Relaxed structures from a DFT study of the aqueous equilibrium [La(C2H4NO2)(H2O)8]²⁺ + C2H4NO2⁻ ⇌ [La(C2H4NO2)2(H2O)5]⁺ + 3 H2O; ligand, in any protonation state: glycinate

They can include metastable forms and fragments. Learned potentials proposed many of the starting structures.

A dissolved species (4 C, 18 H, 1 La, 2 N and 9 O atoms, charge +1, singlet), relaxed in B3LYP-D4 in a continuum of water:
34
pbc="F F F"
La 0.656 0.08 0.01
N -0.623 -2.085 1.025
C -1.949 -2.256 0.421
C -1.977 -1.836 -1.051
O -2.948 -2.194 -1.751
O -1.013 -1.112 -1.468
H -0.705 -2.038 2.042
H -0.039 -2.899 0.823
H -2.665 -1.601 0.943
H -2.334 -3.285 0.504
N -0.97 1.989 -1.047
C -2.335 1.872 -0.523
C -2.363 1.416 0.939
O -1.305 0.879 1.403
O -3.424 1.565 1.583
H -0.569 2.892 -0.784
H -0.983 1.97 -2.068
H -2.871 1.1 -1.099
H -2.917 2.804 -0.615
O 3.212 0.844 -0.281
O 1.709 -0.562 2.39
O 1.305 2.337 1.364
O 2.055 -2.153 -0.619
O 1.384 0.226 -2.567
H 1.661 1.091 -2.907
H 2.445 0.003 2.675
H 0.482 2.71 1.719
H 3.791 0.183 -0.692
H 2.486 -2.591 0.131
H 2.026 -1.471 2.51
H 2.769 -1.993 -1.257
H 0.643 -0.043 -3.133
H 3.666 1.101 0.537
H 1.702 3.053 0.843

A dissolved species (4 C, 16 H, 1 La, 2 N and 8 O atoms, charge +1, singlet), relaxed in B3LYP-D4 in a continuum of water:
31
pbc="F F F"
La 0.406 -0.591 -0.024
N 0.939 1.498 -1.673
C -0.26 2.319 -1.875
C -1.543 1.481 -1.89
O -2.589 2.007 -2.324
O -1.47 0.294 -1.423
H 1.713 2.079 -1.346
H 1.243 1.094 -2.562
H -0.223 2.926 -2.794
H -0.357 3.019 -1.029
N -1.717 -0.526 1.657
C -2.122 0.856 1.939
C -0.928 1.815 1.979
O -1.092 2.944 2.484
O 0.165 1.406 1.458
H -1.412 -0.986 2.518
H -2.514 -1.065 1.316
H -2.692 0.959 2.876
H -2.774 1.207 1.123
O -0.935 -2.82 -0.559
O 2.901 0.139 0.565
O 1.845 -1.835 -1.898
O 1.316 -2.348 1.769
H -0.424 -3.499 -1.028
H -1.733 -2.691 -1.096
H 3.461 -0.552 0.952
H 2.953 0.883 1.186
H 2.719 -1.461 -2.095
H 1.997 -2.788 -1.791
H 2.263 -2.559 1.754
H 0.865 -3.205 1.832

A dissolved species (4 C, 20 H, 1 La, 2 N and 10 O atoms, charge +1, singlet), relaxed in B3LYP-D4 in a continuum of water:
37
pbc="F F F"
La 0.387 -0.363 0.48
N 1.42 -0.149 -2.021
C 2.572 0.759 -2.086
C 3.344 0.846 -0.764
O 4.491 1.341 -0.787
O 2.753 0.44 0.291
H 0.736 0.103 -2.737
H 1.714 -1.104 -2.238
H 3.279 0.498 -2.89
H 2.21 1.778 -2.297
N -1.873 0.104 -1.134
C -2.662 1.343 -0.961
C -2.835 1.605 0.541
O -3.615 0.849 1.178
O -2.118 2.507 1.075
H -2.471 -0.706 -0.95
H -1.596 0.021 -2.115
H -3.656 1.268 -1.432
H -2.116 2.173 -1.426
O 2.131 -2.423 0.2
O 0.346 2.265 -0.042
O -1.945 -1.337 1.69
O 1.083 -1.584 2.749
O -0.673 -2.696 -0.394
O -0.238 1.151 2.605
H 2.977 -2.194 -0.214
H 1.763 -3.143 -0.336
H -0.547 2.559 0.269
H 0.399 2.523 -0.974
H -2.635 -0.637 1.634
H -1.819 -1.502 2.636
H 1.383 -1.022 3.481
H 1.844 -2.143 2.521
H -1.49 -2.675 0.135
H -0.959 -2.792 -1.316
H -0.596 0.632 3.34
H -0.987 1.708 2.288

A dissolved species (4 C, 18 H, 1 La, 2 N and 9 O atoms, charge +1, singlet), relaxed in B3LYP-D4 in a continuum of water:
34
pbc="F F F"
La 2.221 0.125 -0.231
N -2.013 -1.736 1.467
C -1.608 -0.799 2.518
C -0.233 -0.188 2.27
O 0.584 -0.828 1.54
O 0.024 0.907 2.835
H -2.856 -2.236 1.761
H -1.291 -2.447 1.336
H -2.343 0.016 2.588
H -1.557 -1.274 3.517
N -2.752 -0.457 -0.867
C -2.483 0.998 -0.836
C -0.994 1.309 -0.967
O -0.209 0.343 -1.175
O -0.662 2.517 -0.864
H -3.759 -0.636 -0.95
H -2.405 -0.967 0.036
H -3.022 1.487 -1.66
H -2.86 1.406 0.111
O 2.366 1.687 1.869
O 1.363 -2.398 -0.602
O 4.389 -0.688 -0.311
O 2.006 2.604 -1.122
O 2.371 -0.121 -2.871
H 2.842 -0.895 -3.217
H 0.691 -2.356 0.102
H 2.243 2.709 -2.056
H 5.007 -1.316 -0.706
H 2.353 2.635 1.67
H 0.867 -2.551 -1.422
H 1.011 2.689 -1.085
H 1.51 -0.124 -3.32
H -2.293 -0.897 -1.673
H 1.491 1.482 2.317

A dissolved species (4 C, 22 H, 1 La, 2 N and 11 O atoms, charge +1, singlet), relaxed in B3LYP-D4 in a continuum of water:
40
pbc="F F F"
La 0.449 -0.023 -0.324
N -3.196 -1.951 -2.502
C -3.801 -0.795 -1.81
C -2.996 -0.565 -0.53
O -2.065 0.298 -0.567
O -3.234 -1.305 0.461
H -3.51 -1.983 -3.473
H -3.508 -2.824 -2.07
H -3.716 0.085 -2.46
H -4.864 -0.957 -1.563
N 1.843 0.593 3.764
C 1.607 1.998 3.427
C 0.6 2.175 2.294
O 0.449 3.329 1.816
O -0.021 1.149 1.877
H 1.025 0.197 4.232
H 2.614 0.524 4.431
H 2.554 2.451 3.093
H 1.253 2.603 4.282
O -0.071 2.595 -0.78
O -0.504 -1.8 -2.122
O 0.816 0.515 -2.943
O 2.62 1.528 -0.293
O -0.697 -1.897 1.164
O 2.421 -1.569 -1.335
O 2.13 -0.9 1.515
H -1.015 2.657 -0.992
H 0.017 2.99 0.126
H -0.135 -2.695 -2.11
H -1.495 -1.902 -2.313
H 0.33 1.288 -3.272
H 0.309 -0.261 -3.246
H 2.528 2.322 -0.843
H 3.434 1.099 -0.601
H -1.671 -1.718 1.083
H -0.485 -1.796 2.104
H 2.55 -2.413 -0.875
H 2.299 -1.806 -2.267
H 3.062 -0.887 1.254
H 2.072 -0.348 2.369

A dissolved species (4 C, 20 H, 1 La, 2 N and 10 O atoms, charge +1, singlet), relaxed in B3LYP-D4 in a continuum of water:
37
pbc="F F F"
La -0.25 -0.713 0.27
N 0.333 0.335 2.713
C -0.209 1.687 2.881
C -1.542 1.876 2.15
O -1.839 1.023 1.248
O -2.247 2.862 2.451
H -0.093 -0.302 3.39
H 1.335 0.328 2.91
H 0.493 2.409 2.435
H -0.34 1.975 3.936
N 0.323 1.447 -3.259
C 1.492 2.121 -2.682
C 1.667 1.766 -1.207
O 2.828 1.718 -0.729
O 0.614 1.526 -0.536
H -0.541 1.834 -2.874
H 0.291 1.609 -4.267
H 2.393 1.809 -3.227
H 1.434 3.224 -2.749
O 0.602 -2.816 1.676
O 0.52 -1.056 -2.276
O -2.337 -0.082 -1.295
O -2.282 -1.875 1.613
O 2.41 -0.7 0.557
O -1.088 -2.976 -1.009
H -0.059 -3.134 2.311
H 1.405 -2.666 2.2
H 0.426 -0.154 -2.743
H 1.452 -1.305 -2.377
H -2.817 0.504 -0.684
H -2.947 -0.814 -1.478
H -2.902 -1.166 1.847
H -2.804 -2.507 1.095
H 2.717 0.164 0.188
H 2.873 -1.378 0.041
H -0.617 -2.775 -1.838
H -0.692 -3.799 -0.682

A dissolved species (4 C, 16 H, 1 La, 2 N and 8 O atoms, charge +1, singlet), relaxed in B3LYP-D4 in a continuum of water:
31
pbc="F F F"
La 0.049 -0.356 -0.617
N 0.626 2.295 -0.574
C 1.143 2.694 0.739
C 1.987 1.595 1.394
O 1.856 0.409 0.934
O 2.724 1.903 2.351
H -0.17 2.88 -0.834
H 1.337 2.448 -1.294
H 1.733 3.624 0.712
H 0.291 2.872 1.416
N -0.631 -1.568 1.714
C -1.174 -0.59 2.663
C -1.988 0.505 1.967
O -1.819 0.642 0.707
O -2.739 1.219 2.661
H 0.145 -2.079 2.14
H -1.34 -2.268 1.484
H -0.336 -0.081 3.166
H -1.794 -1.046 3.452
O -1.192 -2.488 -1.648
O 1.483 -0.283 -2.863
O -1.539 0.728 -2.454
O 1.692 -2.449 -0.55
H 1.291 -3.287 -0.268
H 1.841 -1.119 -3.2
H -2.109 -2.35 -1.933
H -2.358 1.107 -2.096
H 1.116 0.169 -3.639
H -1.824 0.139 -3.17
H -0.761 -2.933 -2.394
H 2.46 -2.332 0.032

A dissolved species (4 C, 18 H, 1 La, 2 N and 9 O atoms, charge +1, singlet), relaxed in B3LYP-D4 in a continuum of water:
34
pbc="F F F"
La -0.243 0.405 0.509
N -2.197 0.905 -1.355
C -2.29 2.331 -1.678
C -1.941 3.232 -0.487
O -1.313 2.701 0.488
O -2.262 4.438 -0.551
H -2.108 0.353 -2.21
H -3.059 0.588 -0.905
H -1.557 2.566 -2.466
H -3.28 2.628 -2.064
N 1.712 -3.184 0.146
C 2.402 -2.662 -1.053
C 1.64 -1.486 -1.662
O 2.249 -0.757 -2.48
O 0.445 -1.306 -1.278
H 2.267 -3.923 0.59
H 0.803 -3.591 -0.099
H 2.51 -3.456 -1.809
H 3.407 -2.329 -0.761
O 1.217 -1.185 1.678
O -1.969 -1.638 0.585
O -1.644 0.533 2.771
O 1.196 1.608 -1.381
O 1.369 1.99 1.905
H 1.701 1.641 2.747
H -1.587 -2.445 0.206
H 1.642 0.906 -1.909
H 1.757 -1.09 2.474
H -1.329 -0.029 3.496
H 1.527 -2.348 0.889
H -2.252 -1.887 1.479
H 1.899 2.204 -1.084
H 1.009 2.866 2.115
H -1.718 1.422 3.153

A dissolved species with 12 outer waters (4 C, 42 H, 1 La, 2 N and 21 O atoms, charge +1, singlet), relaxed in B3LYP-D4 in a continuum of water:
70
pbc="F F F"
La -0.192 -0.207 -0.516
N -1.645 -2.382 0.266
C -3.007 -2.388 -0.266
C -3.084 -1.759 -1.655
O -4.111 -1.926 -2.34
O -2.076 -1.06 -2.025
H -1.669 -2.462 1.282
H -1.139 -3.203 -0.073
H -3.655 -1.782 0.386
H -3.453 -3.396 -0.313
N -1.563 1.997 -1.364
C -2.991 1.9 -1.054
C -3.249 1.195 0.277
O -2.241 0.62 0.832
O -4.397 1.205 0.752
H -1.161 2.8 -0.875
H -1.433 2.173 -2.361
H -3.491 1.303 -1.832
H -3.498 2.878 -1.026
O 2.503 0.31 -1.039
O 0.466 -0.972 1.984
O 0.939 1.795 0.963
O 1.259 -2.487 -0.897
O 0.436 0.224 -3.106
H 0.915 1.078 -3.163
H 0.78 -0.178 2.445
H 0.292 2.082 1.653
H 2.924 -0.409 -1.535
H 1.947 -2.43 -0.194
H 1.282 -1.521 1.861
H 1.714 -2.365 -1.766
H -0.36 0.302 -3.688
H 3.001 0.389 -0.193
H 1.133 2.613 0.444
O 4.036 -3.987 2.961
H 3.888 -3.821 3.906
H 5 -4.044 2.873
O 2.042 2.446 -2.631
H 2.406 1.734 -2.047
H 2.764 2.7 -3.226
O -1.134 2.504 2.558
H -1.62 1.834 2.031
H -1.232 2.198 3.49
O -0.009 -4.921 -0.946
H 0.529 -4.094 -0.923
H 0.319 -5.45 -0.204
O 3.353 0.648 1.532
H 2.504 1.156 1.525
H 4.052 1.284 1.744
O -1.959 0.141 -4.398
H -2.17 -0.316 -3.538
H -2.464 0.968 -4.379
O 1.357 4.061 -0.549
H 1.62 3.601 -1.385
H 2.118 4.605 -0.297
O -1.125 4.661 0.698
H -0.269 4.506 0.251
H -1.15 3.995 1.414
O -2.123 -0.809 3.191
H -2.346 -0.295 2.378
H -1.209 -1.096 2.997
O 2.093 -1.939 -3.432
H 2.992 -1.644 -3.642
H 1.539 -1.121 -3.437
O -1.649 1.244 4.963
H -1.835 0.441 4.412
H -0.887 1.003 5.512
O 2.834 -2.121 1.342
H 3.303 -2.757 1.932
H 3.258 -1.247 1.459

A dissolved species with 12 outer waters (4 C, 42 H, 1 La, 2 N and 21 O atoms, charge +1, singlet), relaxed in B3LYP-D4 in a continuum of water:
70
pbc="F F F"
La 0.011 -0.025 0.36
N -1.335 -2.104 1.589
C -2.738 -2.162 1.179
C -2.913 -1.78 -0.288
O -3.987 -2.063 -0.865
O -1.944 -1.16 -0.836
H -1.27 -2.037 2.605
H -0.859 -2.97 1.329
H -3.316 -1.428 1.763
H -3.208 -3.145 1.346
N -1.89 1.831 -0.371
C -3.067 1.828 0.5
C -2.717 1.462 1.941
O -1.614 0.852 2.127
O -3.529 1.743 2.851
H -1.425 2.74 -0.337
H -2.167 1.685 -1.342
H -3.768 1.052 0.152
H -3.618 2.782 0.499
O 2.646 0.495 -0.052
O 1.219 -0.73 2.667
O 0.789 2.375 1.398
O 1.164 -2.31 -0.476
O 0.29 0.628 -2.16
H 1.072 0.83 -2.723
H 1.953 -0.092 2.814
H 0.04 2.655 1.948
H 3.139 -0.26 -0.454
H 1.283 -2.853 0.34
H 0.602 -0.618 3.427
H 2.087 -2.135 -0.779
H -0.384 0.265 -2.768
H 3.043 0.668 0.828
H 0.905 3.083 0.708
O 1.18 4.14 -0.597
H 1.979 3.721 -1.001
H 1.466 5.023 -0.321
O 2.843 -1.498 -3.899
H 2.689 -0.529 -3.94
H 1.956 -1.901 -3.731
O -4.462 -1.292 -3.468
H -4.289 -1.58 -2.535
H -4.86 -2.064 -3.897
O 3.256 2.643 -1.583
H 4.17 2.923 -1.425
H 3.1 1.866 -0.982
O 3.017 1.329 2.553
H 2.284 1.937 2.293
H 3.62 1.828 3.122
O 2.448 1.261 -3.769
H 2.206 1.837 -4.51
H 2.867 1.846 -3.089
O 0.46 -2.744 -3.213
H -0.315 -2.169 -3.405
H 0.567 -2.696 -2.24
O -1.657 -0.927 -3.445
H -2.556 -1 -3.824
H -1.837 -1.036 -2.47
O 1.575 -3.392 2.026
H 1.558 -2.468 2.37
H 2.48 -3.705 2.173
O -2.787 1.446 5.499
H -2.507 2.327 5.789
H -3.033 1.559 4.546
O 3.678 -1.639 -1.364
H 3.491 -1.623 -2.344
H 4.458 -2.197 -1.227
O -0.948 -0.452 4.353
H -1.316 0.08 5.083
H -1.278 0.041 3.555

A dissolved species with 12 outer waters (4 C, 44 H, 1 La, 2 N and 22 O atoms, charge +1, singlet), relaxed in B3LYP-D4 in a continuum of water:
73
pbc="F F F"
La -0.005 -0.176 -0.288
N 0.705 1.035 2.04
C 0.293 2.436 2.102
C -1.013 2.665 1.353
O -1.41 1.766 0.56
O -1.628 3.753 1.547
H 0.19 0.508 2.755
H 1.695 0.947 2.268
H 1.053 3.064 1.61
H 0.18 2.817 3.131
N 1.098 1.714 -4.093
C 2.127 2.469 -3.371
C 2.075 2.237 -1.863
O 3.162 2.264 -1.228
O 0.946 2.019 -1.322
H 0.188 2.172 -4.018
H 1.327 1.694 -5.088
H 3.118 2.158 -3.727
H 2.055 3.563 -3.528
O 0.928 -2.08 1.343
O 0.824 -0.661 -2.802
O -1.996 0.276 -2.019
O -2.186 -1.163 0.899
O 2.704 -0.304 -0.215
O -0.733 -2.561 -1.568
H 0.265 -2.384 2.008
H 1.732 -1.807 1.843
H 0.949 0.179 -3.354
H 1.682 -1.13 -2.776
H -1.929 1.243 -2.233
H -2.859 0.162 -1.594
H -2.762 -0.528 1.391
H -2.765 -1.645 0.26
H 3.048 0.552 -0.544
H 2.96 -0.985 -0.884
H -0.409 -2.187 -2.409
H -0.036 -3.208 -1.293
O 3.859 2.483 1.461
H 3.532 2.418 0.535
H 3.874 1.567 1.775
O -1.187 -2.619 2.943
H -1.702 -2.228 2.192
H -1.577 -3.487 3.127
O -1.36 -0.038 4.137
H -2.151 0.234 3.624
H -1.262 -0.984 3.912
O -1.396 2.879 -2.512
H -1.858 3.535 -1.938
H -0.547 2.684 -2.051
O 1.6 -6.612 -0.028
H 0.744 -7.024 0.172
H 2.154 -6.819 0.741
O -3.409 -2.584 -1.087
H -2.478 -2.742 -1.374
H -3.756 -3.456 -0.844
O -4.264 3.064 1.958
H -3.355 3.395 1.756
H -4.749 3.144 1.123
O 1.406 -3.923 -0.618
H 1.474 -4.871 -0.357
H 1.315 -3.391 0.208
O -2.611 4.731 -0.837
H -2.315 4.394 0.043
H -3.576 4.642 -0.825
O -3.639 0.475 2.534
H -3.904 1.404 2.306
H -4.427 0.066 2.921
O 3.014 -2.281 -2.06
H 2.537 -3.012 -1.592
H 3.853 -2.649 -2.373
O 3.274 -0.997 2.333
H 4.05 -1.572 2.412
H 3.263 -0.698 1.39

A dissolved species with 12 outer waters (4 C, 44 H, 1 La, 2 N and 22 O atoms, charge +1, singlet), relaxed in B3LYP-D4 in a continuum of water:
73
pbc="F F F"
La -0.013 -0.019 0.154
N 0.538 1.29 2.472
C -0.123 2.591 2.588
C -1.416 2.673 1.783
O -1.687 1.718 0.989
O -2.142 3.687 1.928
H 0.229 0.663 3.217
H 1.547 1.414 2.589
H 0.542 3.371 2.189
H -0.35 2.871 3.63
N 0.677 2.393 -3.285
C 1.689 3.177 -2.572
C 1.761 2.777 -1.102
O 2.866 2.907 -0.503
O 0.712 2.326 -0.563
H -0.264 2.65 -2.973
H 0.724 2.593 -4.285
H 2.673 3.006 -3.03
H 1.501 4.268 -2.602
O 1.137 -1.839 1.784
O 0.921 -0.13 -2.378
O -2.036 0.224 -1.564
O -1.941 -1.134 1.724
O 2.712 0.17 0.234
O -0.559 -2.491 -0.92
H 0.554 -2.117 2.53
H 1.948 -1.48 2.216
H 0.896 0.797 -2.801
H 1.836 -0.473 -2.397
H -2.189 1.166 -1.84
H -1.838 -0.278 -2.381
H -2.712 -0.531 1.81
H -2.313 -1.944 1.298
H 2.957 1.087 -0.006
H 3.048 -0.41 -0.492
H -0.726 -2.381 -1.881
H 0.286 -2.994 -0.834
O 3.244 2.864 2.24
H 3.07 2.883 1.269
H 4.148 2.523 2.317
O -0.636 -2.203 3.845
H -1.265 -1.8 3.198
H -1.003 -3.075 4.052
O -2.861 -3.24 0.241
H -1.999 -3.167 -0.241
H -2.937 -4.157 0.543
O -2.402 2.819 -2.22
H -2.942 3.23 -1.495
H -2.918 2.955 -3.028
O -4.156 0.609 1.475
H -3.407 1.172 1.177
H -4.378 0.062 0.688
O 1.906 -3.447 -0.309
H 1.738 -3.001 0.554
H 2.204 -4.366 -0.109
O 3.246 -1.591 -1.764
H 2.859 -2.372 -1.289
H 4.14 -1.846 -2.036
O -3.844 3.919 -0.171
H -4.612 3.356 0.008
H -3.263 3.819 0.631
O -1.021 -1.555 -3.474
H -1.007 -1.825 -4.404
H -0.181 -1.055 -3.298
O -4.377 -1.047 -0.777
H -3.578 -0.579 -1.115
H -4.017 -1.89 -0.434
O 3.494 -0.695 2.673
H 3.359 -0.251 1.8
H 3.341 -0.003 3.334
O 2.778 -6.024 0.129
H 2.196 -6.567 0.685
H 3.638 -6.052 0.578
